{"formula": "Zr3Al2C4 (zirconium aluminum carbide)", "sg": "R-3m", "xc": "r²SCAN+rVV10", "mass density [g/cm3]": 5.61, "crystal binding energy relative to isolated atoms [eV per atom]": 6.95, "N(E_F) [per eV per atom]": 0.234}
{"formula": "Rh2AlSi (rhodium aluminum silicide)", "sg": "Fm-3m", "xc": "PBE", "mass density [g/cm3]": 8.14, "energy relative to the most stable decomposition products [meV per atom]": 155, "crystal binding energy relative to isolated atoms [eV per atom]": 5.65, "N(E_F) [per eV per atom]": 1.13}
{"formula": "BrCl2RbTl2", "sg": "P4/mmm", "xc": "r²SCAN+rVV10", "mass density [g/cm3]": 6.13, "energy relative to the most stable decomposition products [meV per atom]": 4, "crystal binding energy relative to isolated atoms [eV per atom]": 3.09}
{"formula": "URu2B2C", "sg": "I4/mmm", "xc": "r²SCAN", "mass density [g/cm3]": 10.62, "energy relative to the most stable decomposition products [meV per atom]": 168, "crystal binding energy relative to isolated atoms [eV per atom]": 6.64, "N(E_F) [per eV per atom]": 0.75}